Calculated properties

Formula  Symmetry  Theory  Result
tetragonal Fe₂Co₄Zn₂C (iron cobalt zinc carbide)  I4/mmm  DFT (r2SCAN)  plasma frequency 3.63 eV; rms Fermi velocity 4.71 ×10⁵ m/s; resistivity times mean free path 19.9 ×10⁻¹⁶ Ω m²; lowest plasma frequency 3.44 eV; highest plasma frequency 3.99 eV; resistivity times mean free path along best axis 15.7 ×10⁻¹⁶ Ω m²
monoclinic Sc₃SiSe  P2₁/m  DFT (r2SCAN)  plasma frequency 2.10 eV; rms Fermi velocity 2.15 ×10⁵ m/s; resistivity times mean free path 26.1 ×10⁻¹⁶ Ω m²; lowest plasma frequency 1.98 eV; highest plasma frequency 2.19 eV; resistivity times mean free path along best axis 23.9 ×10⁻¹⁶ Ω m²
cubic intermetallic TiNbCrIr  F4̄3m  DFT (r2SCAN)  plasma frequency 3.37 eV; rms Fermi velocity 4.82 ×10⁵ m/s; resistivity times mean free path 22.6 ×10⁻¹⁶ Ω m²
tetragonal intermetallic Sr₂RhSn₈  P4/mmm  DFT (r2SCAN)  plasma frequency 3.30 eV; rms Fermi velocity 6.58 ×10⁵ m/s; resistivity times mean free path 32.1 ×10⁻¹⁶ Ω m²; lowest plasma frequency 2.59 eV; highest plasma frequency 3.60 eV; resistivity times mean free path along best axis 27.8 ×10⁻¹⁶ Ω m²